Crystal  Space group  Theory  Remark  Result
ReH7C2O5  P-1  r2SCAN+rVV10  -  45 component of the elastic stiffness tensor in Voigt notation 0.1 GPa; 46 component of the elastic stiffness tensor in Voigt notation 1.4 GPa; 56 component of the elastic stiffness tensor in Voigt notation 0.4 GPa
IrMoTi3  Cmcm  r2SCAN  -  d(log moment)/d(log volume) 1.67; bulk modulus (K) 177 GPa
Pd6Ce3Sb5  Pmmn  r2SCAN  -  magnetic moment per atom 0.00 μ_B/atom
GaCoSc  C2/m  r2SCAN  -  orbital-resolved DOS at E_F for Sc 3d (eV⁻¹ per Sc atom) 0.48; orbital-resolved DOS at E_F for Co 3d (eV⁻¹ per Co atom) 0.46; orbital-resolved DOS at E_F for Ga 4s (eV⁻¹ per Ga atom) 0.026; orbital-resolved DOS at E_F for Ga 4p (eV⁻¹ per Ga atom) 0.28
Cu2La2Sr  P4/mbm  r2SCAN  -  E_f -0.01 eV atom⁻¹
FeCuBaF7  C2  r2SCAN+U  -  ΔE_hull 0.0 meV/atom; crystal density 4.93 g/cm^3
Cr3KO8  C2/m  r2SCAN+U  -  46 component of the elastic stiffness tensor in Voigt notation 0.3 GPa
In3ZnPd2La3  P-62m  r2SCAN  -  average Bader charge of La 1.42 e; average Bader charge of Pd -1.28 e; average Bader charge of Zn -0.53 e; average Bader charge of In -0.39 e
C9H9N3O5  P-1  r2SCAN+rVV10  -  effective mass of electrons 3.90 m0
CaPd2Si2  I4/mmm  r2SCAN  metallic, and in good metals electrons carry most of the heat  Wiedemann–Franz electronic thermal conductivity at 300 K 40 W/mK; B/G 2.46; longitudinal speed of sound 5.46 km/s; transverse speed of sound 2.81 km/s; Debye-averaged speed of sound 3.14 km/s; Debye characteristic temperature 361 K; minimal lattice thermal conductivity (k_min) 0.92 W/mK
BiAgBa2O6  Fm-3m  r2SCAN  -  ε_2 at 0.5 eV excluding the intraband (Drude) term 15; ε_2 at 0.75 eV excluding the intraband (Drude) term 22; ε_2 at 1 eV excluding the intraband (Drude) term 18; ε_2 at 1.25 eV excluding the intraband (Drude) term 8.9; ε_2 at 1.5 eV excluding the intraband (Drude) term 6.9; ε_2 at 2 eV excluding the intraband (Drude) term 6.2
ErCoC  P42/mmc  r2SCAN  -  DOS(E_F) 0.27 per eV per atom
HfW2Fe9  R-3m  r2SCAN  -  mean atomic volume 13.1 Å³/atom
BaBr2O6  Fdd2  r2SCAN  -  mean Ba Bader volume 24.1 Å3; mean Br Bader volume 16.6 Å3; mean O Bader volume 17.5 Å3
CuNiTi2  Pmm2  r2SCAN  -  magnetic moment per atom 0.00 μ_B/atom
Fe2Zr4N  Fd-3m  r2SCAN  -  11 component of the elastic stiffness tensor in Voigt notation 238 GPa; 12 component of the elastic stiffness tensor in Voigt notation 83.1 GPa; 44 component of the elastic stiffness tensor in Voigt notation 64.5 GPa
ordered In1.75Ga0.25O3  C2/c  r2SCAN  -  average Bader charge of In 1.95 e; average Bader charge of Ga 1.99 e; average Bader charge of O -1.30 e
Bi4AuRh3Sr2  P-4m2  r2SCAN+rVV10  -  Drude plasma energy ħΩ_p 3.84 eV; rms Fermi velocity ⟨v_F²⟩^(1/2) 4.94 ×10⁵ m/s; figure of merit ρ_0λ 17.4 ×10⁻¹⁶ Ω m²; minimum plasma frequency 2.07 eV; largest principal value of ω_p 4.47 eV; ρλ product along the best axis 13.1 ×10⁻¹⁶ Ω m²
AlCoTa  P-62m  r2SCAN  metallic, and in good metals electrons carry most of the heat  B/G 1.92; longitudinal speed of sound 5.68 km/s; transverse speed of sound 3.15 km/s; Debye-averaged speed of sound 3.51 km/s; Debye characteristic temperature 432 K; minimal lattice thermal conductivity (k_min) 1.1 W/mK
LaPdAu11  C2/m  r2SCAN  -  ε_2 at 3 eV excluding the intraband (Drude) term 9.7; ε_2 at 5 eV excluding the intraband (Drude) term 5.3
AlBi2S4I  C2/m  r2SCAN+rVV10  -  effective mass of electrons 0.45 m0
Hf6MnSe2  P-62m  r2SCAN  -  magnetic polarization J 0.14 T; spin polarization ratio at the Fermi level -2 %
Rb7Au5O2  Immm  r2SCAN  -  average Bader charge of Rb 0.79 e; average Bader charge of Au -0.61 e; average Bader charge of O -1.24 e
TiV3Sb2P6O24  P1  r2SCAN+U  -  B/G 1.84; longitudinal speed of sound 6.36 km/s; transverse speed of sound 3.57 km/s; Debye-averaged speed of sound 3.97 km/s; Debye characteristic temperature 500 K; minimal lattice thermal conductivity (k_min) 1.3 W/mK